{"formula": "HfSiO4", "sg": "I41/amd", "case": "vacancy of Si, charge +2, spin 2, about Cs symmetry, nucleus: O with 1 Si at 1.63 Å and 2 Hf at 2.13 to 2.32 Å, 2.2 Å from the atom with the most spin", "xc": "DD-PBE0 on HSE06 geometries", "remark": "a lower, rearranged state exists; the state is in doubt", "isotropic ¹⁷O hyperfine coupling a [MHz]": -20.4, "axial ¹⁷O hyperfine coupling b (A∥ = a + 2b) [MHz]": -4.17, "net spin on the atom (in its Voronoi cell) [electrons]": 0.100}
{"formula": "(001)-oriented polar orthorhombic Hf0.5Zr0.5O2 (space group Pca2_1) between short-circuited (110)-oriented molybdenum electrodes", "case": "8 cation planes thick, ordered alloy, bcc Mo strained to fit the film, abrupt single-domain model, polarization counted from cubic fluorite, polarized from bottom to top, with one added H atom between cation planes 3 and 4 from the bottom, one per 79 Å², neutral cell", "xc": "LDA on r2SCAN+rVV10 geometries", "remark": "not checked against measurements", "formation energy of the added H (relative to H2 at 0 K, uncorrected) [eV]": 0.84}
{"formula": "amorphous In-Ga-Zn-O (In:Ga:Zn = 1:4:1)", "case": "O atom (neighbours Ga at 1.88 Å (which has 4 O), Ga at 1.96 Å (5 O), Ga at 2.02 Å (5 O); 2.61 Å from the defect) at an O vacancy (charge +2; the missing O was bonded to 1 In and 2 Ga; nearest metals In at 1.8 Å, Ga at 2.2 Å, Ga at 2.5 Å, In at 3.2 Å and Ga at 3.5 Å), 1 eV broadening, energy scale calibrated to ZnO's measured peak", "xc": "r2SCAN with half a core hole", "remark": "such values missed their lab check; a learned potential made the glass; includes a lasting rearrangement of the glass", "onset of the O K-edge absorption (where the cross-section reaches 0.25 Mb) [eV]": 532.26, "centroid of the O K-edge absorption (over 528 to 548 eV) [eV]": 538.82, "peak energy of the O K-edge absorption (1st of 4 peaks) [eV]": 534.1, "peak energy of the O K-edge absorption (2nd of 4 peaks) [eV]": 536.2, "peak energy of the O K-edge absorption (3rd of 4 peaks) [eV]": 539.3, "peak energy of the O K-edge absorption (4th of 4 peaks) [eV]": 541.0}
{"formula": "polar Pca2₁ Hf0.5Zr0.5O2 with cation-site fractions of 6.25% Sc and 3.12% W", "case": "stress-free, one quasi-random Zr15Hf14Sc2WO64 cell, lowest unconstrained path found for polarization reversal in 32 formula units", "xc": "DFT-PBEsol", "remark": "not checked against measurements", "switching barrier [meV per formula unit]": 43.7}
{"formula": "a-Ga-Zn-O (cation ratio Ga:Zn = 1:1)", "case": "Ga atom (neighbours O at 1.85, 1.89 and 1.93 Å; H at 2.03 Å; nearest metal Zn at 2.95 Å; 1.92 Å from the defect) with the most spin in its sphere at an O vacancy holding one H (charge 0; as H on metal; the missing O was bonded to 3 Ga; nearest metals Ga at 1.9 Å, Ga at 2.0 Å, Ga at 2.4 Å, Zn at 2.9 Å and Zn at 3.4 Å)", "xc": "HSE06 on r2SCAN geometries", "remark": "a learned potential made the glass; it may ionize in a larger cell; this form is never the stable one in HSE06", "net s spin on the atom (in its PAW sphere) [electrons]": 0.178, "net p spin on the atom (in its PAW sphere) [electrons]": 0.100, "net d spin on the atom (in its PAW sphere) [electrons]": 0.001}
{"formula": "cleavage of the Si–O bond by aqueous OH⁻ in the SiF3-OSiH3 cluster model of SiO2", "case": "2 further explicit waters, etchant at 1 mol/L, an alternative to the lowest path found, associative path", "xc": "ωB97M-V/C-PCM//B3LYP-D4", "remark": "this method missed its lab check; rough, as a constrained structure stands in for a saddle", "Gibbs energy barrier at 25 °C (largest rise from the reactants or any minimum reached first) [kJ/mol]": 79.7}
{"formula": "amorphous In-Ga-Zn-O (In:Ga:Zn = 1:3:6)", "case": "Ga atom (bonded to 4 O; 2.89 Å from the defect) at interstitial H (charge -1; as H on metal; nearest metals Zn at 1.6 Å, Zn at 1.9 Å, Zn at 2.7 Å, Ga at 2.9 Å and Zn at 3.3 Å)", "xc": "DFT (r2SCAN)", "remark": "not checked against measurements; a learned potential made the glass; usually not the lowest form at this charge; includes a lasting rearrangement of the glass; without the cell's charged background, about 0.2 eV higher per unit of positive charge; with the core hole its sign may differ", "initial-state Ga 1s binding-energy shift (relative to its element's mean in the defect-free film) [eV]": 0.14, "initial-state Ga 1s binding-energy shift (relative to the same atom without the defect) [eV]": -0.01}
{"formula": "Mg_5 on α-cristobalite SiO2(101) with 4.9 F/nm²", "case": "unreacted with the surface", "xc": "r2SCAN+rVV10", "remark": "this method missed its lab check; the flat form may be barely stable, or a saddle; the flat form isn't level", "energy of the heaped or upright form less the flat-lying form [eV]": -0.72}
{"formula": "a free-standing (011) film of 5 cation layers cut from polar orthorhombic (Pmn21) HfO2", "case": "indexed on a 3.4 × 5.1 × 3.8 Å cell, with 2 × (O replaced by 2 F) on each face per 43 Å² cell, faces named by its polarization as cut", "xc": "r2SCAN+rVV10", "remark": "not checked against measurements", "energy of the crystal that it was cut from relative to the bulk monoclinic (P21/c) phase [meV per cation]": 109.9}
{"formula": "TiN", "case": "point defect Be_Ti", "xc": "DFT (r2SCAN)", "remark": "not checked against measurements", "lowest principal value of the elastic dipole (positive if it expands the crystal) [eV]": -6.3, "middle principal value of the elastic dipole (positive if it expands the crystal) [eV]": -6.3, "highest principal value of the elastic dipole (positive if it expands the crystal) [eV]": -2.4}
{"formula": "VSi2", "sg": "No. 180", "case": "V_Si–O complex, O next to 1 Si and 2 V, including the vacancy's formation, O taken from H2O with release of H2, removed Si referred to the pure element", "xc": "RPBE on rescaled r2SCAN geometries", "remark": "not checked against measurements", "solution energy (without zero-point energy) [eV]": 3.16, "solution energy (with zero-point energy from r2SCAN) [eV]": 2.96}
{"formula": "an O vacancy near the interface of HfSiO4 on Si(001)", "case": "0.7 Å into the amorphous HfSiO4 from interface 2, the lower (001) face of Si against HfSiO4, at a site bonded to 2 Hf + 1 Si", "xc": "HISS", "remark": "one site in one model; shallow levels aren't counted; a lower structure may be missing", "stable charge with the Fermi level at the VBM of Si [e]": 2, "stable charge with the Fermi level at the CBM of Si [e]": 0.00}
{"formula": "Bi on Cu's site in amorphous Cu50Ta50", "case": "mean over sites", "xc": "RPBE on r2SCAN geometries", "remark": "the same calculation in r2SCAN missed its lab check; a learned potential made the glass; only 1 site gave a value; sites were chosen for an easy hop of the host's atom", "activation energy of the vacancy hop relative to Cu's own (barrier difference less binding) [eV]": -0.29}
{"formula": "normal As-As bond with an extra O atom near the Al2O3/In0.5Ga0.5As(001) interface with As termination", "case": "1.2 Å into the In0.5Ga0.5As from interface 1, the upper As-terminated (001) face of In0.5Ga0.5As against Al2O3", "xc": "hybrid DFT (HSE06)", "remark": "one site in one model", "net spin moment (charge state +2) [μB]": 0.00, "length of the O atom's shortest bond, to As (charge state +2) [Å]": 1.738, "intrinsic atomic orbital (IAO) charge of the O atom (charge state +2) [e]": -0.85}
{"formula": "clean β-Ga2O3(010)", "case": "top Ga atom (originally bonded to 3 O) carrying 2 SCH3 (the surface has 2 H on its O atoms), 1.37 nm² cell", "xc": "r2SCAN+rVV10", "remark": "a state may be metastable; the surface is metastable, as it has a lower form", "Bader charge of the Ga atom [e]": 1.66, "total Bader charge of the ligands [e]": -0.78, "outward displacement of the Ga atom [Å]": 0.43, "length of the Ga atom's shortest bond to the surface [Å]": 1.84, "number of the Ga atom's remaining bonds to the surface": 2}
{"formula": "bare (0001)-oriented ruthenium surface", "case": "surface Ru atom (bonded to 9 Ru, and to N of the adsorbate; 0.1 Å above the adsorbate-free surface's top heavy atom; one of 4 alike) beside intact adsorbed Mo(NtBu)2(NMe2)2, coverage 0.63 per nm²", "xc": "r2SCAN+rVV10", "remark": "partly dissociated, with a bond stretched by over 18%", "shortest bond length Ru-Ru [Å]": 2.57, "longest bond length Ru-Ru [Å]": 2.80, "bond length Ru-N (to the adsorbate) [Å]": 2.21}